DFT results

crystal & symmetry & case & functional & result \\
\hline
SbAsSe3 & P21/m & - & hybrid DFT (HSE06) & calculated least direct gap 0.78 eV; calculated band gap with spin-orbit coupling 0.54 eV; calculated least direct gap with spin-orbit coupling 0.76 eV \\
Ca2RhPt3Ge4 & P-4m2, no. 115 & - & DFT (r2SCAN) & resistivity times mean free path along worst axis 88.0 ×10⁻¹⁶ Ω m² \\
Ba2OF2 & Ibam, no. 72 & - & DFT (r2SCAN) & mean Bader basin volume (Ba) 27.1 Å³; mean Bader basin volume (O) 20.7 Å³; mean Bader basin volume (F) 18.4 Å³ \\
SrRu4Ge6 & I-42m & - & DFT (r2SCAN) & energy of formation -0.31 eV per atom \\
Sc8C5 & C2/m, no. 12 & - & DFT (r2SCAN) & absorption of a small sphere in water (400 to 700 nm) 16 μm²/μm³; absorption of a small sphere in water (700 to 1350 nm) 4.6 μm²/μm³ \\
Cu2MgTiSe4 & I-42m & - & DFT (r2SCAN) & distance to the next valence band 0.00 eV \\
RuSi & P21/c & 99Ru Mössbauer spectrum & DFT (r2SCAN) & isomer shift against Ru metal (Ru) -0.38 mm/s; quadrupole coupling (Ru) 0.54 mm/s; field gradient Vzz (Ru) 7.03 ×10²¹ V/m²; field gradient's asymmetry (Ru) 0.43 \\
Ba5BiP2 & I4/mcm, no. 140 & - & r2SCAN+rVV10 & shear modulus 19.3 GPa; Young's modulus 47.4 GPa; Poisson ratio 0.23; density 5.21 g/cm³; hydrostatic bulk modulus 29.2 GPa; universal anisotropy index 0.09 \\